{"formula": "a-InGaZnO4 functionalized with OH at 6.9 groups/nm²", "case": "O atom (in CO; bonded to C, and to Zn of the surface) of reacted CO (turned into CHO2 (with OH from the slab, on In and Zn)), coverage 0.86 per nm²", "xc": "HSE06 ΔSCF on r2SCAN+rVV10 geometries", "remark": "not checked against measurements; one small patch, and a learned potential made the glass; the surface is metastable, as it has a lower form; other products may be lower", "ΔE_B(O 1s) relative to C-bonded O in CO gas [eV]": -5.39}